{"formula": "Ag(AsF6)F", "sg": "Pnma, #62", "xc": "r²SCAN shifted to the HSE06 gap", "calculated absorption onset relative to the band gap [eV]": 0.07, "threshold energy for direct absorption of 10 per micrometer [eV]": 3.03, "absorption coefficient at 589 nm from direct transitions [per μm]": 0.00, "theoretical maximum power conversion efficiency of a 0.5 μm thick solar cell from direct absorption [%]": 4.1}
{"formula": "Cu2Ti5S10", "sg": "P-1, #2", "xc": "DFT (r2SCAN)", "Bader partial charge averaged over Cu sites [e]": 0.67, "Bader partial charge averaged over Ti sites [e]": 1.78, "Bader partial charge averaged over S sites [e]": -1.03}